DFT results

When neutral V_N in CdNZr3 [Pm-3m] (in the nitrogen-rich limit) is calculated with r²SCAN, the formation energy is 4.65 eV.
We ran r2SCAN+rVV10 on the Al3Nb2Pt(21-30) surface [P63/mmc] and found that its surface energy is 2.50 J/m2.
We ran r²SCAN on CTeY2 [R-3m] and found that its shear modulus G is 60 GPa and its Young's modulus (Y) is 148 GPa.
We ran r2SCAN+rVV10 on Ga2Sc [Imma] and found that its density ρ is 5.84 g/cm³, its energy above the convex hull of competing phases is -16 meV per atom, its E_coh per atom is 4.07 eV/atom and its electronic DOS g(EF) is 0.50 per eV per atom.